Calculated properties

crystal; case; method; remark; result
gas-phase protolysis Ru(C2H5)Cp(CO)2 + HBr → RuCpBr(CO)2 + C2H6; -; PBE0-D3(BJ)//ωB97X-D3(BJ); the same calculation in ωB97M-V missed its lab check on activation energies; transition-state enthalpy at 298 K (relative to the separated reactants, singlet path, step 2 of 2) 39.7 kJ/mol
perovskite (BaZrO₃)_8 cell with Zr occupying 1 of the Ba positions and 1 more left vacant; lowest-energy configuration found, zero stress, Pmm2, pseudocubic axes a ≤ b ≤ c, single domain at 0 K, clamped strain; r²SCAN+rVV10 with PBEsol's Born charges and ε∞; "not checked against measurements; the cell is polar, so this may be a frozen ferroelectric's response"; "permittivity between fields of ±1 MV/cm (along b) 35.4; polarization induced by 1 MV/cm (along b) 3.05 μC/cm²; energy density stored at 1 MV/cm (along b) 1.52 J/cm³"
wet-etch step in which HF in water breaks the Ge-Si bond of the SiGe cluster model Ge(SiH₃)(OH)₂-SiH₃; 1 further explicit water, etchant at 1 mol/L, direct path with no adduct; r²SCAN-D4/SMD//B3LYP-D4; "this method missed its lab check; ωB97M-V's barriers for Ge and SiGe are far above those from measured etch rates"; "Gibbs energy barrier at 25 °C (largest rise from the reactants or any minimum reached first) 168.5 kJ/mol; log10 of the Eyring rate per bond in s⁻¹ (25 °C, 1 mol/L of etchant) -16.7"
gas-phase ligand exchange MoO₂I₂ + HN(CH₃)₂ → MoO₂(N(CH₃)₂)I + HI; -; ωB97M-V//ωB97X-D3(BJ); -; "Eckart tunneling factor at the highest transition state (100 °C) 1.3; Eckart tunneling factor at the highest transition state (200 °C) 1.2; Eckart tunneling factor at the highest transition state (300 °C) 1.1; Eckart tunneling factor at the highest transition state (400 °C) 1.1"